Simulation summary

* NbInO4 (C2/m), niobium-site tungsten (W_Nb): HSE06 hybrid DFT (remark: further charges may be stable) transition level above valence band (+1/0) 3.91 eV, transition level below conduction band (+1/0) 1.14 eV
* CuAu-ordered GaInP2 (P-4m2), phosphorus on the gallium site (P_Ga): HSE06 hybrid DFT transition level above valence band (+2/+1) 0.97 eV, transition level below conduction band (+2/+1) 0.79 eV, transition level above valence band (+1/0) 1.11 eV, transition level below conduction band (+1/0) 0.65 eV
* Al6NaRb2F21 (C2), hydrogen at an interstitial site (H_i): HSE06 hybrid DFT (remark: further charges may be stable; By its imaginary polar vibration the perfect crystal would distort at 0 K, and these numbers are for the undistorted form) transition level above valence band (+1/-1) 6.94 eV, transition level below conduction band (+1/-1) 2.63 eV
* Zn4CdSe5 (R3m), selenium-site nitrogen (N_Se), at (0, 0, 0.64), Wyckoff 3a: HSE06 hybrid DFT (remark: further charges may be stable) transition level above valence band (0/-1) 0.31 eV, transition level below conduction band (0/-1) 1.60 eV
* AlYTeO6 (P-31c), aluminum on the yttrium site (Al_Y): r²SCAN with HSE06 band edges (remark: further charges may be stable) transition level above valence band (+1/0) 1.23 eV, transition level below conduction band (+1/0) 4.41 eV
* TaAlCaO5 (C2/c), aluminum vacancy (V_Al): r²SCAN with HSE06 band edges transition level above valence band (-2/-3) 1.96 eV, transition level below conduction band (-2/-3) 3.58 eV
* InMg2SbN4 (Pmn21), hydrogen at an interstitial site (H_i): HSE06 hybrid DFT transition level above valence band (+1/0) 2.21 eV, transition level below conduction band (+1/0) 0.03 eV
* CaMg3(CO3)4 (R32), F on O's site, site 9e at 0.86 0 0.5: HSE06 hybrid DFT transition level above valence band (+1/0) 4.09 eV, transition level below conduction band (+1/0) 2.95 eV, transition level above valence band (0/-1) 4.35 eV, transition level below conduction band (0/-1) 2.68 eV
* cuprite (Cu2O), nitrogen–chlorine complex (N_O–Cl_O): HSE06 hybrid DFT (remark: Cl_O–N_O can rearrange into a lower defect) transition level above valence band (+1/0) 0.12 eV, transition level below conduction band (+1/0) 1.91 eV
* 4H-SiC, nitrogen–fluorine complex (N_i–F_C): HSE06 hybrid DFT (remark: F_C–N_i(+2) can rearrange into a lower defect; F_C–N_i can rearrange into a lower defect) transition level above valence band (+2/+1) 0.13 eV, transition level below conduction band (+2/+1) 3.01 eV
* ErKO2 (R-3m), erbium-site magnesium (Mg_Er): r²SCAN with HSE06 band edges (remark: 4f levels left out) transition level above valence band (0/-1) 1.22 eV, transition level below conduction band (0/-1) 4.42 eV
* V2O3(SeO4)2 (C2/c), Cl on O's site, site 8f at 0.15 0.12 0.91: r²SCAN with HSE06 band edges transition level above valence band (+1/0) 2.48 eV, transition level below conduction band (+1/0) 1.25 eV, transition level above valence band (0/-1) 3.05 eV, transition level below conduction band (0/-1) 0.69 eV
* rutile TiO2, titanium-site rhodium (Rh_Ti): r²SCAN with HSE06 band edges (remark: further charges may be stable) transition level above valence band (+1/0) 1.05 eV, transition level below conduction band (+1/0) 2.33 eV, transition level above valence band (0/-1) 1.32 eV, transition level below conduction band (0/-1) 2.06 eV, transition level above valence band (-1/-2) 2.89 eV, transition level below conduction band (-1/-2) 0.49 eV
* SrVO5SeF (Pbca), oxygen-site nitrogen (N_O), direct coordinates 0.23 0.04 0.06, Wyckoff symbol 8c: r²SCAN with HSE06 band edges (remark: further charges may be stable) transition level above valence band (+3/+1) 0.96 eV, transition level below conduction band (+3/+1) 3.53 eV, transition level above valence band (+1/0) 1.99 eV, transition level below conduction band (+1/0) 2.50 eV, transition level above valence band (0/-1) 2.17 eV, transition level below conduction band (0/-1) 2.32 eV
* TiSrO3 (P4mm), hydrogen at an interstitial site (H_i): r²SCAN with HSE06 band edges (remark: By its imaginary polar vibration the perfect crystal would distort at 0 K, and these numbers are for the undistorted form) transition level above valence band (+1/0) 3.36 eV, transition level below conduction band (+1/0) 0.00 eV
* Ta2MgO6 (Pbcn), native tantalum interstitial (Ta_i): DD-RSH-CAM transition level above valence band (+2/+1) 5.46 eV, transition level below conduction band (+2/+1) 1.67 eV, transition level above valence band (+1/0) 5.69 eV, transition level below conduction band (+1/0) 1.44 eV, transition level above valence band (0/-1) 5.72 eV, transition level below conduction band (0/-1) 1.42 eV